2H-molybdenum disulfide (space group P63/mmc), substitutional Sn on the S site (SnS) by DD-RSH-CAM => minimum Sn–Mo interatomic distance in charge state +1 3.00 Å, magnitude of the Sn displacement from its lattice site for defect charge +1 0.77 Å, minimum Sn–Mo interatomic distance in charge state 0 2.94 Å, magnitude of the Sn displacement from its lattice site for defect charge 0 0.66 Å, minimum Sn–Mo interatomic distance in charge state -1 2.84 Å, magnitude of the Sn displacement from its lattice site for defect charge -1 0.55 Å
alpha-molybdenum ditelluride, substitutional Sn on the Te site (SnTe) by DD-RSH-CAM => minimum Sn–Mo interatomic distance in charge state 0 2.73 Å, magnitude of the Sn displacement from its lattice site for defect charge 0 0.28 Å, minimum Sn–Mo interatomic distance in charge state -1 2.75 Å, magnitude of the Sn displacement from its lattice site for defect charge -1 0.05 Å
2H-molybdenum diselenide, substitutional Sn on the Se site (SnSe) by DD-RSH-CAM => minimum Sn–Mo interatomic distance in charge state 0 2.90 Å, magnitude of the Sn displacement from its lattice site for defect charge 0 0.51 Å, minimum Sn–Mo interatomic distance in charge state -1 2.84 Å, magnitude of the Sn displacement from its lattice site for defect charge -1 0.44 Å